[r²SCAN ΔSCF on HSE06 geometries] SiO2/Si(110) interface, Si atom (bonded to 2 H at 1.48 to 1.50 Å and 2 Si at 2.33 to 2.34 Å; bonded to the added H; 0.1 Å into the Si from the interface) at interstitial H (charge -1; 1.3 Å into the amorphous SiO2 from the interface) in a stack (remark: atoms' shifts narrowly missed their lab check; one small model of the interface; the frozen core made Si's shifts 12% too large in test molecules): core-level Si 2p binding-energy shift (relative to the mean line inside the Si without the defect) = -0.42 eV